Calculated properties

PBEsol on rescaled r2SCAN geometries predicts that a free-standing 3.06 nm thick (001) film of NiSi (Pnma) (44 atomic layers, both faces Si-terminated and cut 0.59 Å above the next Ni layer) (remark: a slightly lower magnetic state may exist) has a Fermi-level DOS per atom of 0.333 states/(eV atom).

HSE06-D3(BJ)//r2SCAN+rVV10 predicts that MoCl5 adsorbed on a full inhibitor layer of benzotriazole (bound by benzotriazole + OH* → C6H4N3* + H2O; 2.1 per nm²) on amorphous SiO2 with 4.1 OH per nm² (1.45 nm² cell) (remark: not checked against measurements; one patch of a glass that a learned potential made; the slab has a lower form) has an energy of molecular adsorption, with negative values meaning bound of -1.04 eV.

r2SCAN+rVV10 predicts that one V atom on suspended single-layer 1H-MoS2 with a vacancy cluster of one Mo plus three nearest-neighbour S atoms, cut from the top face (adsorbed from above) (remark: this method missed its lab check) has a z (mid-plane of the sheet = 0) of 0.22 Å.

r2SCAN+rVV10//rev-vdW-DF2 predicts that the reaction Ru(C6H6)(chd)* + O* → Ru(cyclo[CH2CHCHCHCHCH])(C6H6)* + OH* on Ru(0001) (chd: 1,3-cyclohexadiene) (remark: the same calculation in rev-vdW-DF2 missed its lab check) has a transition-state energy relative to the separately adsorbed reactants of 2.27 eV.

r2SCAN-D4/SMD//B3LYP-D4 gives aqueous Si-O scission with NH2O⁻ as the etching species (Si(OH)3-OSiH3 cluster for SiO2) (1 M etchant, 3 more waters treated explicitly, associative channel) (remark: this method missed its lab check; the change with temperature is unreliable) a base-10 logarithm of the per-bond Eyring rate in s⁻¹ at 80 °C and an etchant concentration of 1 mol L⁻¹ of 3.8.

a mean-field microkinetic model on rev-vdW-DF2 (worse than guessing on published processes) gives the thermal ALD cycle TaI5 → purge → SiH4 → purge for TaSi2 on the Si-terminated (10-12) surface of TaSi2 (doses: 10 Pa for 2 s then 100 Pa for 10 s, with 5 s purges) (remark: this model missed its lab check; growth from the precursor alone may be false; whether it grows is reversed if a metal atom can join or leave the film with one halogen; saturation is unsure, as dense layers rebuild the surface; no growth of TaSi2; that may be false, as this functional puts deposition too far uphill) a net Si deposition per ALD cycle at 100 °C of 0.00 atoms/nm² and a net Ta deposition per ALD cycle at 100 °C of 0.00 atoms/nm².

PBEsol ΔSCF on r2SCAN+rVV10 geometries predicts that a C atom (bonded to 3 F and C; one of 2 alike) of intact adsorbed hexafluoroacetylacetone (enol) on amorphous Al2O3 with 7.2 OH per nm² (coverage 0.90 per nm²) (remark: its lab check passed, but had no case like this; one small patch, and a learned potential made the glass; the surface is metastable, as it has a lower form; less sure, as electrons probably drifted into a level that the hole pulls down) has a C 1s binding energy (referenced to the vacuum level of the adsorbate-free surface, calibrated to one measured line) of 297.66 eV.

scalar-relativistic r2SCAN gives an isolated neutral Ag–Hf atom pair (lowest-energy electronic solution found, vs. two non-interacting atoms) (remark: not checked against measurements) an energy relative to the separated atoms at R = 0.9 Å of 389.2 eV and an energy relative to the separated atoms at R = 1 Å of 237.0 eV.

r2SCAN+rVV10 predicts that Hf(NEtMe)4 adsorbed on β-Si3N4(0001) with 6.0 OH and 6.0 NH per nm² (coverage 0.67 per nm², intact) (remark: the surface is metastable, as it has a lower form; at best metastable, as a reacted form is lower in r2SCAN+rVV10) has an E_def(surface) of 0.42 eV, an adsorbate deformation energy of 0.20 eV, a ΔE_int of the deformed adsorbate and slab of -1.66 eV and an adsorption energy contribution from nonlocal vdW correlation of -0.68 eV.

r2SCAN+rVV10 predicts that ZrO2 in the monoclinic P21/c phase with cation-site fractions of 12.5% Al and 6.25% Ge and a compensating O-site vacancy fraction of 3.12% (zero pressure, one Zr26Al4Ge2O62 SQS) has an Al effective coordination number of 5.0, a mean interatomic distance from Al to its bonded neighbors of 1.886 Å, a Zr effective coordination number of 6.3, a mean interatomic distance from Zr to its bonded neighbors of 2.122 Å, a Ge effective coordination number of 4.9 and a mean interatomic distance from Ge to its bonded neighbors of 1.862 Å.

r2SCAN predicts that a Zn atom (bonded to 4 O; to 5 O without the defect; 2.57 Å from the defect) at interstitial H (charge -1; as a hydroxyl; nearest metals Ga at 2.4 Å, In at 2.5 Å, Zn at 2.6 Å, In at 2.7 Å and Zn at 2.7 Å) in melt-quenched amorphous InGaZnO4 (quench rate 270 K/ps) (remark: not checked against measurements; a learned potential made the glass; it may ionize in a larger cell; metals trap two of the electrons, and in HSE06 such forms are almost never as stable as charge +1; includes a lasting rearrangement of the glass; without the cell's charged background, about 0.2 eV higher per unit of positive charge; with the core hole its sign may differ) has an initial-state Zn 1s binding energy relative to the average for zinc in the defect-free film of 0.25 eV and an initial-state Zn 1s core-level binding energy shift relative to the same atom in the defect-free structure of 0.38 eV.

RPBE + transition-state theory with a kT/h prefactor predicts that a C dangling bond (backed by three Si, a C adatom over a second-layer C) near the interface of nitrided SiO2 on the polar faces of 4H-SiC (0.5 Å into the amorphous SiO2 from interface 1, the Si face, (0001), of 4H-SiC against nitrided SiO2, total charge 0, reaction: C• + H2 → C-H + H) (remark: one path at one site in one model; the same calculation in HSE06 missed its lab check) has a log10 of the forward rate constant (s⁻¹) from the ZPE-corrected barrier at 125 °C of 9.3, a log10 of the forward rate constant (s⁻¹) from the ZPE-corrected barrier at 400 °C of 11.0, a log10 k_−1 (k_−1 in s⁻¹, reverse step, ZPE-corrected) at 125 °C of 10.2 and a log10 k_−1 (k_−1 in s⁻¹, reverse step, ZPE-corrected) at 400 °C of 11.6.

optB88-vdW//rev-vdW-DF2 predicts that cyclic CCHCHCHCH adsorbed on Al-terminated Al3Ta(110) (remark: the same calculation in rev-vdW-DF2 missed its lab check) has a reaction energy of formation from gaseous CH4 and gaseous H2 of 5.65 eV.

harmonic transition-state theory on RPBE//rev-vdW-DF2 gives the reaction MoO2Cl2* + Si* → MoO2Cl* + SiCl* on Si-terminated Mo5Si3(110) (remark: a lower minimum lies just before the saddle) a log10 of the site-normalized forward rate constant in s⁻¹ at unit coverages, 200 °C of 12.8, a log10 of the site-normalized forward rate constant in s⁻¹ at unit coverages, 300 °C of 13.0 and a log10 of the site-normalized forward rate constant in s⁻¹ at unit coverages, 400 °C of 13.1.

PBEsol predicts that Sn-alloyed anatase TiO2 with 1 Sn on the Ti sublattice per 8 formula units (biaxially strained (001) film, ε = +2%, space group P2) (remark: not checked against measurements) has a strain energy E_strain relative to the zero-stress cell of 23.2 meV per formula unit and an in-plane stress (σ_xx + σ_yy)/2 (tensile positive) of 5.2 GPa.

r2SCAN gives two H sitting in one O vacancy of amorphous In-Zn oxide having In:Zn = 2:1 (mean across sites) (remark: a learned potential made the glass; not checked against measurements) a reaction energy (eV/H) for vacancy filling from gaseous H2, empty q = 0, filled q = 0, Fermi level pinned at the CBM, negative = favorable of 0.16 eV and a reaction energy (eV/H) for vacancy filling from gaseous H2, empty q = +2, filled q = 0, Fermi level pinned at the CBM, negative = favorable of 0.84 eV.

r2SCAN-D4//ωB97X-D3(BJ) gives the gas-phase dissociative electron attachment e⁻ + ZnEt2(AsH3) → ZnEt(AsH3)⁻ (as loosely held pieces) + C2H5 (remark: not checked against measurements) a thermochemical threshold at 0 K of 1.81 eV.

r2SCAN + spin-orbit coupling + Boltzmann transport with a constant relaxation time gives B2 RuTi (r²SCAN geometry) (remark: the same calculation in r2SCAN missed its lab check on Hall coefficients for a constant mean free path) an ordinary R_H (295 K, B → 0) of 4.70 ×10⁻¹⁰ m³/C.

PBEsol ΔSCF on r2SCAN+rVV10 geometries gives a C atom (bonded to H and 2 C; one of 3 alike) of intact adsorbed pyridine on adsorbate-free Al(111) (surface coverage 0.91 nm⁻²) (remark: its lab check passed, but had no case like this; a charge-transfer final state, so the main line may lie higher) a C 1s binding energy (referenced to the Fermi level, calibrated to one measured line) of 285.08 eV.

rev-vdW-DF2//r2SCAN+rVV10 gives the removal of one surface atom as NH3(g) on HF-covered GaN(10-10) (9.1 HF/nm², initially bare) (lateral cell area of 0.99 nm²) (remark: not checked against measurements; a rebuilt layer, which a real surface needn't reach; an upper bound) an energy of removal at the most favourable site found, using surface ligands where any are needed of 1.82 eV.

scalar-relativistic r2SCAN gives an isolated neutral Pd–Os atom pair (putative electronic ground state) an energy gap between the two lowest electronic configurations found at 0.9 Å of 0.48 eV, an energy gap between the two lowest electronic configurations found at 1 Å of 0.14 eV, an energy gap between the two lowest electronic configurations found at 1.1 Å of 0.21 eV, an energy gap between the two lowest electronic configurations found at 1.2 Å of 0.07 eV, an energy gap between the two lowest electronic configurations found at 1.3 Å of 0.14 eV and an energy gap between the two lowest electronic configurations found at 1.4 Å of 0.02 eV.

HSE06 ΔSCF on r2SCAN+rVV10 geometries predicts that a C atom (bonded to 3 H and Ga; one of 3 alike) of intact adsorbed GaMe3 on bare Si(100), with buckled dimers (p(2×2)) (coverage 0.85 per nm²) (remark: its lab check passed, but had no case like this; at best metastable, as a reacted form is lower) has a C 1s binding energy (referenced to the vacuum level of the adsorbate-free surface, calibrated to one measured line) of 287.30 eV.

optB88-vdW//rev-vdW-DF2 gives NHCHCHNH on the mixed aluminum/nickel-terminated NiAl (110) surface (remark: the same calculation in rev-vdW-DF2 missed its lab check) a ΔE_ads (negative for stable adsorption) of -2.23 eV and an E_f [NH3(g)/CH4(g)/H2(g) reference] of 2.45 eV.

scalar-relativistic r2SCAN gives an isolated neutral O–Cl atom pair (lowest-lying state found, unrestricted orbitals) an expectation value of the total spin-squared operator S² at r = 0.35 Å of 0.75, an expectation value of the total spin-squared operator S² at r = 0.4 Å of 0.75, an expectation value of the total spin-squared operator S² at r = 0.45 Å of 0.75, an expectation value of the total spin-squared operator S² at r = 0.5 Å of 0.75, an expectation value of the total spin-squared operator S² at r = 0.6 Å of 0.76 and an expectation value of the total spin-squared operator S² at r = 0.7 Å of 0.76.

r2SCAN-D4//PBE0-D3(BJ) predicts that the gas-phase reaction AgCl(PH3) → AgCl + PH3 (remark: not checked against measurements) has an enthalpy of bond dissociation at 298 K of 147.0 kJ/mol.

harmonic transition-state theory on r2SCAN+rVV10//rev-vdW-DF2 gives the surface reaction Ta(HCl)NCl* → TaNCl* + HCl* on the N termination of ε-phase TaN(10-11) (remark: the same calculation in rev-vdW-DF2 missed its lab check on barriers; a reactant or product has no intact minimum) a log10 of the rate constant of the forward reaction in s⁻¹ at 200 °C of 8.9, a log10 of the rate constant of the forward reaction in s⁻¹ at 300 °C of 9.7 and a log10 of the rate constant of the forward reaction in s⁻¹ at 400 °C of 10.2.

RPBE + Boltzmann transport predicts that tetragonal CaZn2Al2 intermetallic (I4/mmm) (remark: the same calculation in r2SCAN missed its lab check) has an EMFP at 295 K, ∥ a (ρλ product / phonon-limited resistivity) of 13.3 nm, a λ_c at 295 K, electron mean free path from (ρλ)_c/ρ_ph,c of 10.6 nm, a λ_e along a (current-weighted, T = 295 K) of 14.3 nm and an electron mean free path along [001], weighted by contribution to the current, at 295 K of 11.2 nm.

HSE06 gives the V_{Si} defect in 3C-silicon carbide (3C polytype, charge +1, spin 1/2, about C2v symmetry, nucleus: C with 3 Si at 1.84 to 1.85 Å, with the most spin, mean of 2 alike) (remark: a lower, rearranged state exists; the state is in doubt; may be spin-contaminated) a smallest-magnitude principal component of the carbon-13 HFC tensor of 40.6 MHz, an A(¹³C) principal value (second largest in magnitude) of 41.9 MHz, a ¹³C hyperfine principal value A_zz (largest in magnitude) of 211 MHz and a part of the ¹³C hyperfine constant a_iso due to core-electron spin polarization of -65.8 MHz.

LDA gives Y-substituted CaTiO3 perovskite (2 Y replacing Ti, 1 O vacancy, 8-f.u. cell) (lowest-energy configuration found, zero stress, space group P1, pseudocubic axes with a ≤ b ≤ c) (remark: the same calculation in PBEsol on the r2SCAN+rVV10 structure missed its lab check) a clamped-ion permittivity ε_∞,a of 5.07, an ε_∞ (E ∥ b) of 5.11 and a high-frequency dielectric constant along c of 4.84.

B2GP-PLYP-D3(BJ)//ωB97X-D3(BJ) gives gaseous AlHI2 (name: hydridodiiodoaluminium) an IP_vert of 9.57 eV and an ionization energy (adiabatic) of 9.29 eV.

HSE06 on r2SCAN geometries predicts that an In atom (neighbours O at 2.04, 2.11, 2.14, 2.19 and 2.19 Å; nearest metal In at 3.11 Å; 2.82 Å from the defect) at interstitial H (charge 0; as H on metal; nearest metals Zn at 1.7 Å, In at 2.2 Å, In at 2.8 Å, In at 3.0 Å and Ga at 3.2 Å) in amorphous In-Ga-Zn oxide (In:Ga:Zn = 10:1:1) (remark: a learned potential made the glass; the structure isn't a minimum in HSE06; this method's Ga and In couplings were 30 to 70% too small in two measured radicals; the isotropic part lacks core polarization; this form is never the stable one in HSE06) has a Fermi contact term for ¹¹⁵In of -40.0 MHz, a ¹¹⁵In A-tensor principal value (smallest by absolute value) of -38.8 MHz, a second-strongest principal hyperfine coupling to the indium-115 nucleus of -39.7 MHz and a ¹¹⁵In A-tensor principal value (largest by absolute value) of -41.6 MHz.

r2SCAN predicts that the P_{O} defect in wurtzite beryllium oxide (P63mc) has a number of unpaired electrons (q = +5) of 0.0, a number of unpaired electrons (q = +2) of 1, a number of unpaired electrons (q = +1) of 0.0, a number of unpaired electrons (q = 0) of 1, a number of unpaired electrons (q = -1) of 0.0 and a local magnetic moment on the P atom in charge state +2, within its PAW sphere of 0.36 μ_B.